Computed values

When a surface Mo atom (bonded to 10 Mo, and to C and Ga of the adsorbate; 0.1 Å above the adsorbate-free surface's top heavy atom) beside reacted GaMe3 (split into CH3Ga (on Mo) and 2 × CH3 (on Mo)) on clean (110) surface of molybdenum (adsorbate coverage of 0.89 per nm²) is calculated with PBEsol ΔSCF on r2SCAN+rVV10 geometries (remark: its lab check passed, but had no case like this; other products may be lower), the Mo 3d5/2 binding energy (referenced to the Fermi level, calibrated to one measured line) is 227.81 eV and the Mo 3d5/2 CLS relative to the substrate component is -0.09 eV.